crystal; method; remark; insulator density [g/cm³]; insulator's optical permittivity
a-Ge2Nb2O9/ML WSe2 heterojunction; r²SCAN; "a learned potential made the glass; this method failed its lab check"; 3.690; 3.280
a-Ti0.8Y0.2O1.9/ML WSe2 heterojunction; r²SCAN; "a learned potential made the glass; this method failed its lab check"; 3.843; 4.634
amorphous Sr0.9Al0.1O1.05 on GaN; r²SCAN; a learned potential made the glass; 4.289; 3.281
a-Ti0.9Ga0.1O1.95/GaN heterojunction; r²SCAN; a learned potential made the glass; 3.350; 4.350
a-Ti0.9Sc0.1O1.95/GaN heterojunction; r²SCAN; a learned potential made the glass; 3.324; 4.482
a-Al0.8La0.2O0.91N0.39/InP heterojunction; r²SCAN; "a learned potential made the glass; this method failed its lab check"; 3.829; 3.530
amorphous Sc0.7Al0.3O1.5 on SiGe3; r²SCAN; "a learned potential made the glass; this method failed its lab check"; 3.483; 3.746